HSE06 at r²SCAN's lattice gives P replacing O in monoclinic gallia (Cs-symmetric center with net charge +1 at a 3-coordinated oxygen position) a P-O bond distance at the defect site of 1.721 Å.